Computed values

| compound | symmetry | method | remark | energy of mixing from PuZn2 and PuGa2 in the Fd-3m structure [meV/atom] |
|---|---|---|---|---|
| PuZnGa | #74 | HSE | doubtful: it includes the strain energy of another functional's geometry | -108.7 |